PBE+D3(BJ) gives a Ta dopant on a Nb site (TaNb) (site 4 of 4) in ordered NbS1.5Se0.5 [P3m1, #156] (doped with 8.33% tantalum) a lattice parameter along the a axis of 3.335 angstrom, a lattice constant c of 24.21 angstrom, a mean dopant-site bond length (CN = 6) of 2.523 angstrom and a ΔV/V (per-atom volumes) of -0.053 %.